Calculated properties

NaLaTe2 (Fd-3m); PBE; energy of formation: -1.41 eV per atom
orthorhombic BaCaTiO4 (Cmcm); r2SCAN; volume: 16.1 Å³ per atom
tetragonal ordered Hg0.2Cd0.8O (I4/m); r2SCAN; calculated band gap: 0.00 eV
FeCoSi (Pnma); r2SCAN; volume: 11.1 Å³ per atom